rev-vdW-DF2 predicts that HI_ads on nickel (111) (remark: some starts fell apart, so it may be short-lived) has a minimum bond length from adsorbed-species iodine to surface nickel of 2.60 Å and an I–H bond distance in the adsorbate of 1.69 Å.
rev-vdW-DF2 gives SiH2I2/δ-Ni2Si(100) (Ni-terminated, axes b < a < c) (remark: an adsorbate has partly split; some starts fell apart, so it may be short-lived) a minimum bond length from adsorbed-species iodine to surface nickel of 2.60 Å, a minimum bond length from adsorbed-species silicon to surface nickel of 2.22 Å, a minimum bond length from adsorbed-species hydrogen to surface nickel of 1.58 Å, a longest I-Si bond length in the adsorbate of 3.10 Å and a longest Si-H bond length in the adsorbate of 1.73 Å.